Computed values

[ωB97M-V//ωB97X-D3(BJ)] gaseous NiCpF⁻, anion of: (cyclopentadienyl)fluoronickel: ground-state spin multiplicity = 2
[ωB97M-V//ωB97X-D3(BJ)] formation of CH3SiH2SiH(CH3)CH3 from SiH(CH3)3 and SiH2 via gas-phase insertion: reaction enthalpy at 298 K = -207.5 kJ/mol, Gibbs energy of reaction at 100 °C and 1 bar = -156.1 kJ/mol, Gibbs energy of reaction at 200 °C and 1 bar = -141.7 kJ/mol, Gibbs energy of reaction at 300 °C and 1 bar = -127.3 kJ/mol, Gibbs energy of reaction at 400 °C and 1 bar = -112.9 kJ/mol
[r2SCAN ΔSCF] amorphous In-Ga-Zn oxide (In:Ga:Zn = 2:2:1), O atom (neighbours In at 2.06 Å (which has 5 O), In at 2.07 Å (5 O), In at 2.09 Å (5 O); 2.73 Å from the defect) at interstitial H (charge -1; as H on metal; nearest metals Zn at 1.6 Å, In at 2.3 Å, In at 2.6 Å, Ga at 3.4 Å and In at 3.6 Å) (remark: not checked against measurements; a learned potential made the glass; usually not the lowest form at this charge; without the cell's charged background, about 0.2 eV higher per unit of positive charge): core-level O 1s binding-energy shift (relative to its element's mean in the defect-free film) = -0.25 eV
[PBEsol on HSE06 geometries] monoclinic hafnium oxide, H in an interstitial position (H(i)), charge 0, spin 1/2, about C1 symmetry, nucleus: O with 4 Hf at 2.14 to 2.26 Å, 2.47 Å from the atom with the most spin (remark: this charge is never the stable one; the sign means little, as η is near 1): quadrupole coupling eQVzz/h of ¹⁷O = 0.65 MHz
[harmonic transition-state theory on rev-vdW-DF2] the reaction BH2F* → BH2* + F* on Mo(111) (remark: this method missed its lab check on barriers): log10 of the forward rate constant in s⁻¹ (200 °C) = 12.2, log10 of the forward rate constant in s⁻¹ (300 °C) = 12.3, log10 of the forward rate constant in s⁻¹ (400 °C) = 12.5, log10 of the backward rate constant in s⁻¹ (300 °C, per site at unit coverages) = 6.0, log10 of the reaction probability per collision from the gas (300 °C) = 0.0
[binary-encounter-Bethe (BEB) theory on Hartree-Fock orbitals with an ωB97M-V threshold] gaseous Al(acac)3, name: tris(acetylacetonato)aluminium (remark: not checked against measurements): peak total electron-impact ionization cross section = 44.4 Å², electron energy at the peak of the ionization cross section = 82 eV
[rev-vdW-DF2] CHOH(ads) → CH(ads) + OH(ads) on C54-phase TiSi2(111) with Si termination (remark: not checked against measurements): reaction energy (each species adsorbed separately) = -1.58 eV
[rev-vdW-DF2] MoN(CO)2 on Mo/N-terminated β-Mo2N(001) (remark: this method missed its lab check; some starts fell apart, so it may be short-lived): formation energy (against Mo(s), CH4(g), H2O(g), NH3(g) and H2(g)) = 2.61 eV
[HSE06-D3//r2SCAN+rVV10] Ta(NtBu)(NEt2)3 adsorbed on hydroxylated α-Al2O3(0001), with 15.3 bridging OH per nm², coverage 0.73 per nm², intact (remark: not checked against measurements): adsorption energy (negative if bound) = -1.41 eV
[PBE0-D3(BJ)//ωB97X-D3(BJ)] gas-phase dissociation GaMe3(PH3) → GaMe3 + PH3 (remark: not checked against measurements): bond dissociation energy at 0 K = 0.33 eV
[PBEsol on HSE06 geometries] 3C-silicon carbide, vacancy–N complex (V(C)–N(C)), 3C polytype, charge 0, spin 1/2, about Cs symmetry, nucleus: Si with 4 C at 1.88 to 1.89 Å, 3.05 Å from the atom with the most spin, mean of 2 alike: net spin on the atom (in its Voronoi cell) = 0.010 electrons
[PBEsol ΔSCF on r2SCAN+rVV10 geometries] hydroxylated α-cristobalite SiO2(101) (single silanols, 4.9 OH/nm²), N atom (in C7H12NOZr; bonded to 2 C and Zr) of the adsorbed product of the step O-Zr(C5H5)(NMe2)2* + H2O → O-Zr(C5H5)(NMe2)(OH)* + HNMe2 (earlier: ZrCp(NMe2)3 binds at O-H and loses NMe2 as HNMe2), at a coverage of 0.61/nm² (remark: not checked against measurements; the product may have lower forms): core-level N 1s binding-energy shift (relative to N bonded to 2 C and Zr in gaseous ZrCp(NMe2)3) = 0.50 eV